- UCs2O4 in I4/mmm, (001)-plane biaxial strain: +0.75%: PBEsol energy relative to the unstrained cell 1.026 meV/atom, mean in-plane stress, positive in tension 1.093 GPa
- TaW7 in C2/m, +1.6% uniaxial strain along [100]: EAM (force field) energy relative to the unstrained cell 4.600 meV/atom, uniaxial stress, positive in tension 5.649 GPa
- C5H8F4N2O in C2/c, -0.75% biaxial strain in the (001) plane: rVV10 energy relative to the unstrained cell 0.074 meV/atom, mean in-plane stress, positive in tension -0.168 GPa
- Al6Cu3Pt in P3m1, +2.4% biaxial strain parallel to (0001), zero out-of-plane strain: EAM (force field) energy relative to the unstrained cell 10.18 meV/atom, mean in-plane stress, positive in tension 3.815 GPa
- Cu4AgPt3 in Pmm2, ε_[010] = -3%, uniaxial: r2SCAN+D3(BJ)-ATM (remark: doubtful) energy relative to the unstrained cell 2.241 meV/atom
- full-Heusler Co2MnSi, (001)-plane biaxial strain: -0.8%: PET-OMat-S (machine-learned potential) energy relative to the unstrained cell 1.085 meV/atom, mean in-plane stress, positive in tension -1.864 GPa
- YAlCl6 in C2, +1% biaxial strain in the (001) plane: PET-OMat-S+D3(BJ) (machine-learned potential) energy relative to the unstrained cell 1.006 meV/atom, mean in-plane stress, positive in tension 0.603 GPa
- TaNbN in Cm, +0.75% biaxial strain in the (001) plane: PET-OMAD-S (machine-learned potential) energy relative to the unstrained cell 1.584 meV/atom, mean in-plane stress, positive in tension 2.556 GPa